Computed values

When ordered Mo4Ga1.25Al1.75B4 (space group Cmm2) is calculated with DFT-r2SCAN, the average volume per atom is 11.4 Å3/atom. We ran r²SCAN+rVV10 on Tb5Ag2Sb (terbium silver antimonide) (space group Pna2_1) and found that its average volume per atom is 26.5 Å3/atom.